Calculated properties

Within B3LYP-D4/C-PCM with 12 explicit outer waters, [ZrCl(OH)2(H2O)3]⁺ in aqueous solution (octahedral, singlet) is found to have a mean bond length ⟨Zr–Cl⟩ of 2.533 angstrom, a d_avg(Zr–OH) of 1.989 angstrom, a mean Zr–O(water) bond distance of 2.224 angstrom, a number of H-bonds donated to outer-shell waters of 7 and a hydrogen-bond number N_HB (donor: outer waters, acceptor: solute) of 4.